r2SCAN+rVV10 predicts that LaAgSeS (space group R-3m) has an electron effective mass for density of states calculations of 0.54 mₑ, an effective density of states in the conduction band at 300 K of 9.9e+18 cm^-3, an energy separation to the next conduction band of 0.44 eV, an effective mass of a hole (m*h) of 1.6 mₑ, a hole density-of-states effective mass of 4.2 mₑ and a VB effective density of states at 300 K of 2.1e+20 cm^-3.

r²SCAN gives Au5ZnGa (space group Cmcm) a formation enthalpy of -0.13 eV atom⁻¹.

r²SCAN gives the 99Ru Mössbauer spectrum of Hf4Ru3Rh (space group Pmmm) a mean isomer shift δ with respect to metallic ruthenium of -0.11 mm/s.

r²SCAN predicts that Sr2Pb(OH)8 (space group P21/c) has a 6s orbital population per Pb atom (occupied states) of 0.9, a centre of gravity of the occupied Pb 6s states with respect to the top of the valence band of -7.03 eV, a 6p orbital population per Pb atom (occupied states) of 1.0, a centre of gravity of the occupied Pb 6p states with respect to the top of the valence band of -3.39 eV, a 2p orbital population per O atom (occupied states) of 5.1 and a centre of gravity of the occupied O 2p states with respect to the top of the valence band of -1.93 eV.

r²SCAN gives V2RuRh (space group C2/m) a 3d orbital population per V atom (occupied states) of 3.8, an occupied V 3d band center relative to the Fermi level of -2.25 eV, a 4d orbital population per Ru atom (occupied states) of 7.3, an occupied Ru 4d band center relative to the Fermi level of -2.88 eV, a 4d orbital population per Rh atom (occupied states) of 8.2 and an occupied Rh 4d band center relative to the Fermi level of -3.38 eV.

r2SCAN+rVV10 gives GaAsSeS3 (space group P1) a cell volume per atom of 24.2 Å3/atom.

r2SCAN+rVV10 gives Cs2MgPu2Se6 (space group C2/m) a VB effective density of states at 300 K of 9.1e+19 cm^-3, a splitting between the top valence band and the next same-spin band of 0.19 eV and an energy distance to the opposite-spin VBM of 0.49 eV.

r²SCAN predicts that Ba8Au5F (space group I-4) has a principal EFG component Vzz at the F site of -1.22 ×10²¹ V/m² and an asymmetry parameter of the electric field gradient at F of 0.00.

r2SCAN+rVV10 predicts that SrTeSe3 (space group Pnma) has a principal EFG component Vzz at the Sr site of -2.13 ×10²¹ V/m², an asymmetry parameter of the electric field gradient at Sr of 0.83, a size of the Sr NMR quadrupolar coupling CQ of 15.7 MHz, a highest pure quadrupole resonance frequency of strontium of 2.46 MHz, a principal EFG component Vzz at the Te site of -7.37 ×10²¹ V/m² and an asymmetry parameter of the electric field gradient at Te of 0.98.

r²SCAN gives MnAl5 (space group P-62m) a principal EFG component Vzz at the Mn site of -0.95 ×10²¹ V/m², an asymmetry parameter of the electric field gradient at Mn of 0.04, a size of the Mn NMR quadrupolar coupling CQ of 7.56 MHz and a highest pure quadrupole resonance frequency of manganese of 2.27 MHz.

r²SCAN predicts that PTeO5 (space group Pnma) has a P 3p projected DOS at the Fermi level (states/eV per P atom) of 0.013, a Te 5s projected DOS at the Fermi level (states/eV per Te atom) of 0.20, a Te 5p projected DOS at the Fermi level (states/eV per Te atom) of 0.035 and an O 2p projected DOS at the Fermi level (states/eV per O atom) of 0.061.

r²SCAN gives Ni3Cu (space group I4/mmm) an absorption cross section per unit volume of a small sphere in water from 400 to 700 nm of 17 μm²/μm³ and an absorption cross section per unit volume of a small sphere in water from 700 to 1350 nm of 3.5 μm²/μm³.

r²SCAN gives LaNi2Si3 (space group I4/mmm) a principal EFG component Vzz at the La site of 2.85 ×10²¹ V/m², an asymmetry parameter of the electric field gradient at La of 0.00, a size of the La NMR quadrupolar coupling CQ of 14.2 MHz and a highest pure quadrupole resonance frequency of lanthanum of 3.04 MHz.

HSE06 predicts that NaMgNiIO6 (space group P312) has a calculated Eg (direct) of 3.82 eV and a calculated band-gap energy (incl. SOC) of 3.79 eV.

r²SCAN gives SrYPd2 (space group P4/mmm) an unscreened Drude plasma frequency ħω_p of 5.00 eV, a lowest of the three principal unscreened plasma energies of 4.83 eV, an energy of the lowest plasmon mode of 10.48 eV, a plasmonic figure of merit −ε′/ε″ at 633 nm of 0.48, an αs (opaque sample) of 42 % and a visible light transmission (VLT) through a 10 nm film of 40 %.

r2SCAN+rVV10 predicts that NaSmCl4 (space group P-1) has an avg. Bader charge (Na) of 0.90 e, an avg. Bader charge (Sm) of 2.14 e and an avg. Bader charge (Cl) of -0.76 e.